Computed values

| Formula | Symmetry | Functional | Calculated band-gap energy [eV] |
|---|---|---|---|
| Na3ClI2 | Imm2, no. 44 | r2SCAN meta-GGA | 4.24 |